Q: What does DFT-PBEsol give for a neutral N-on-C antisite in Nb2WCN2 (P3m1) (24-atom cell, from the pure elements)?
A: The defect formation energy is -1.2 eV.

Q: What does DFT-PBE give for a neutral Ga-on-As antisite in Ga4SbAs3 (P-43m) (32-atom cell, from the pure elements)?
A: The defect formation energy is 1.6 eV.